First-principles data

| formula | symmetry | system | theory | remark | Hf 4f core-level shift (CLS) referenced to the ideal bulk crystal [eV] |
|---|---|---|---|---|---|
| monoclinic HfO2 | P2_1/c, #14 | Sn-on-Hf substitution paired with interstitial H, charge +1, atom: Hf with 7 O at 2.07 to 2.20 Å and 1 H at 2.39 Å, 2.4 Å from the defect | HSE06 ΔSCF on r2SCAN geometries | such values missed their lab check, which had only other elements; the frozen core may make Hf's shifts 10 to 20% too large | 0.37 |